{"formula": "Li3PS4", "sg": "#31", "case": "v_Li[0] defect (site 2 of 2), 32-atom cell", "xc": "hybrid DFT (HSE06)", "calculated maximum bandgap in the neighbourhood of the Fermi energy [eV]": 3.504, "calculated energy separation between the highest filled and lowest empty states [eV]": 0.203, "cell spin magnetic moment [μ_B]": 1, "largest local magnetic moment (spin contribution) [μ_B]": 0.219}
{"formula": "AuLaS2", "sg": "#58", "xc": "WC", "calculated maximum bandgap in the neighbourhood of the Fermi energy [eV]": 1.500, "calculated energy separation between the highest filled and lowest empty states [eV]": 1.500}
{"formula": "CdAg2SiS3Se (010)", "sg": "#8", "case": "3.9 Å film", "xc": "HISS+SOC", "calculated band gap [eV]": 3.32}
{"formula": "ZnMgSe2 (100)", "sg": "#31", "case": "4.1 Å film", "xc": "DFT (PBEsol)", "calculated band gap [eV]": 2.76}
{"formula": "Zn2CdRb2O4 (110)", "sg": "#12", "case": "9.8 Å film", "xc": "hybrid DFT (HSE06)", "remark": "doubtful: the cells may differ in a second way, such as a distortion that only some of them made, so their differences needn't come from the stated change", "calculated band gap [eV]": 3.06}
{"formula": "MoSiC2", "sg": "#1", "xc": "hybrid DFT (HSE06)", "N(E) within ~0.4 eV of EF [states/eV per atom]": 0.235}
{"formula": "MoV3", "sg": "#63", "xc": "DFT (r2SCAN)", "mean atomic volume [Å³/atom]": 13.8}
{"formula": "Fe14CoPt", "sg": "Pm-3m", "case": "neutral Fe vacancy (site 1 of 3), 32-atom cell, from the pure elements", "xc": "DFT (PBEsol)", "E_form [eV]": 2.20}
{"formula": "Mo2S2SeTe", "sg": "#6", "case": "2D slab, 1 layer", "xc": "DFT (r2SCAN)", "calculated min. direct gap [eV]": 1.486}
{"formula": "Ruddlesden-Popper Ba2SnO4", "sg": "I4/mmm", "xc": "DD-r2SCANH", "calculated maximum bandgap in the neighbourhood of the Fermi energy [eV]": 5.625, "calculated energy separation between the highest filled and lowest empty states [eV]": 5.625}
{"formula": "Ni2GeO4", "sg": "#227", "experiment": "ordered moment = 2.2 μB (spinel, for Ni, neutron diffraction)", "xc": "PBEsol+SOC", "largest local magnetic moment (spin contribution) [μ_B]": 1.542, "magnitude of the largest atomic orbital magnetic moment [μ_B]": 0.156}
{"formula": "GdPdAl", "case": "(10-10) film, about 12 Å thick, with Lu for the outermost Gd", "xc": "DFT (r2SCAN)", "vacuum work function [eV]": 3.28}
{"formula": "PdZrAs", "sg": "#194", "case": "v_Zr[0] defect (site 1 of 2), 36-atom cell", "xc": "r2SCAN+D3(BJ)-ATM", "calculated energy separation between the highest filled and lowest empty states [eV]": 0.000}
{"formula": "Zn3Be2SSe4", "sg": "#119", "case": "Be_i[0] defect, 50-atom cell", "xc": "hybrid DFT (HSE06)", "calculated maximum bandgap in the neighbourhood of the Fermi energy [eV]": 1.361, "calculated energy separation between the highest filled and lowest empty states [eV]": 1.361}
{"formula": "Ag4Si2SeSTe4", "sg": "Cm", "xc": "mBEEF", "average electron effective mass [m₀]": 0.16}
{"formula": "Sn5Mg (10-10)", "sg": "#189", "case": "4.9 Å film", "xc": "DFT (PBEsol)", "average nearest-neighbor distance ⟨dNN⟩ [Å]": 3.057, "slab thickness between the outermost nuclei [Å]": 3.016, "closest atom–atom distance [Å]": 2.998}
{"formula": "1T-TaS2", "sg": "P-3m1", "xc": "vdW-DF3-opt1", "N(E) within ~0.4 eV of EF [states/eV per atom]": 0.473}
{"formula": "ZrSnS2Se2", "sg": "Cm", "case": "Ta substituting for Sn (5-fold site), 1 in 4", "xc": "DFT (r2SCAN)", "substitution energy E_sub [eV]": -1.95}
{"formula": "MnPt2O6", "sg": "P-31m", "xc": "r2SCAN+rVV10", "ΔEf [eV atom⁻¹]": -1.05}
{"formula": "RhLiNa2H6", "sg": "#225", "xc": "DFT (r2SCAN)", "average electron effective mass [m₀]": 0.71}
{"formula": "Cu5Rh", "sg": "#6", "xc": "PET-OMAD-S (machine-learned potential)", "mean atomic volume [Å³/atom]": 11.8}
{"formula": "AlScO3 perovskite", "sg": "#62", "case": "Mn_Sc defect, 1 in 8", "xc": "hybrid DFT (HSE06)", "calculated energy separation between the highest filled and lowest empty states [eV]": 2.693, "cell spin magnetic moment [μ_B]": 4, "largest local magnetic moment (spin contribution) [μ_B]": 3.827}
{"formula": "Al2CeGe2", "sg": "#164", "xc": "DFT (PBEsol)", "net magnetic moment μ [μ_B/atom]": 0.17}
{"formula": "NbCu2", "sg": "P63/mmc", "case": "(10-10) surface, 4.2 Å film", "xc": "r2SCAN+SOC", "remark": "doubtful: it includes the strain energy of another functional's geometry", "γ_surf [J/m²]": 1.94}
{"formula": "MnTaGe", "sg": "#189", "case": "Nb_Ta defect, 1 in 9", "xc": "DFT (PBEsol)", "remark": "doubtful", "N(E) within ~0.4 eV of EF [states/eV per atom]": 0.611, "DOS spin polarization near EF [%]": 3.18, "cell spin magnetic moment [μ_B]": 2.791, "largest local magnetic moment (spin contribution) [μ_B]": 1.754}
{"formula": "HgCd5Se5Te", "sg": "#8", "case": "Sb_Cd defect (site 5 of 5), 1 in 15", "xc": "DFT (r2SCAN)", "cell length a [Å]": 16.48, "lattice constant b [Å]": 4.403, "c lattice constant [Å]": 10.47, "⟨dNN⟩ (dopant site, 4-fold coordination) [Å]": 2.837, "per-atom volume change ΔV/V0 [%]": 1.811}
{"formula": "CuBSSe", "sg": "#9", "xc": "DFT (r2SCAN)", "mean atomic volume [Å³/atom]": 15.4}
{"formula": "AlY3Se2", "sg": "#71", "xc": "DFT (PBEsol)", "calculated band gap [eV]": 0.00}
{"formula": "Ba2PoMnO6", "sg": "Fm-3m", "case": "(110) surface, 5.8 Å film", "xc": "DFT (r2SCAN)", "remark": "not the ground state", "CBM depth below vacuum [eV]": 3.15}
{"formula": "PbLa2SnO6", "sg": "#146", "xc": "MACE-MPA-0+D3(BJ) (machine-learned potential)", "mean atomic volume [Å³/atom]": 16.2}
{"formula": "Sr6SiSn2", "sg": "#157", "case": "v_Sn[0] defect, 27-atom cell, from the pure elements", "xc": "DFT (PBEsol)", "remark": "doubtful", "E_form [eV]": 2.50}
{"formula": "Zn2AuMg", "sg": "#139", "xc": "r2SCAN+SOC", "N(E) within ~0.4 eV of EF [states/eV per atom]": 0.217}